First-principles data

interstitially incorporated H in amorphous In–Ga–Sn–Zn–O (atomic ratio In:Ga:Sn:Zn = 2:1:1:2)
functional: HISS
remark: a learned potential made the glass; not checked against measurements; some of its traps are shallow in r2SCAN, and may ionise in a larger cell
σ[E(OH + 2 adjacent trapped e⁻) − E(hydride)] across sites for q = -1: 0.52 eV

interstitial H in amorphous In-Si oxide (In:Si = 5:1)
functional: HISS
remark: a learned potential made the glass; not checked against measurements; some of its traps are shallow in r2SCAN, and may ionise in a larger cell
σ[E(OH + 2 adjacent trapped e⁻) − E(hydride)] across sites for q = -1: 0.42 eV

interstitial H in amorphous In2O3 (in cells of 150 atoms)
functional: HSE06 (relaxed in HSE06)
remark: a learned potential made the glass; not checked against measurements; some of its traps are shallow in r2SCAN, and may ionise in a larger cell
σ[E(OH + 2 adjacent trapped e⁻) − E(hydride)] across sites for q = -1: 0.62 eV

interstitial H in amorphous In-Sn-Zn oxide (In:Sn:Zn = 4:1:1)
functional: HISS
remark: a learned potential made the glass; not checked against measurements; some of its traps are shallow in r2SCAN, and may ionise in a larger cell
σ[E(OH + 2 adjacent trapped e⁻) − E(hydride)] across sites for q = -1: 0.60 eV

hydrogen interstitial (H_i) in amorphous In-W oxide with In:W = 14:1
functional: r2SCAN
remark: a learned potential made the glass; not checked against measurements; some of its traps are shallow in r2SCAN, and may ionise in a larger cell
σ[E(OH + 2 adjacent trapped e⁻) − E(hydride)] across sites for q = -1: 0.31 eV